Computed values

When MgNiZn [Imma] is calculated with HSE06 (remark: doubtful: it includes the strain energy of another functional's geometry), the E_f is -0.24 eV/atom. When Ti3ZnCu2Ga6 [C2/m, monoclinic] is calculated with PET-OMat-S (machine-learned potential), the E_f is -0.38 eV/atom. When ordered NbSe1.75S0.25 [P3m1, trigonal] is calculated with LDA (remark: doubtful: it includes the strain energy of another functional's geometry), the E_f is -0.90 eV/atom. When ordered ZnGa1.5Al0.5O4 [R-3m, rhombohedral] is calculated with PBEsol+D3(BJ) (remark: doubtful: it includes the strain energy of another functional's geometry), the E_f is -2.10 eV/atom. We ran MS0 on Ta2Ru [I4/mmm, tetragonal] and found that its E_f is -0.31 eV/atom. We ran PET-MAD-S 1.6 (machine-learned potential) on Tl3In2I5 [C2/m] and found that its E_f is -0.78 eV/atom. When VMoPd [P4/nmm, tetragonal] is calculated with RPA@r2SCAN, the E_f is -0.18 eV/atom. We ran OFR2 on HfTaNbRu3 [P4mm] (remark: doubtful: it includes the strain energy of another functional's geometry) and found that its E_f is -0.42 eV/atom. We ran PET-MAD-S 1.6 (machine-learned potential) on CdZn2S2Te [Imm2, orthorhombic] and found that its E_f is -0.78 eV/atom. We ran rVV10 on Hf6Te3Se [Amm2] and found that its E_f is -0.61 eV/atom. We ran PBEsol on CaCdZn2Se4 [Pmm2] and found that its E_f is -0.87 eV/atom. We ran r²SCAN on PbSn2ZnSeS3 [Cm] and found that its E_f is -0.60 eV/atom.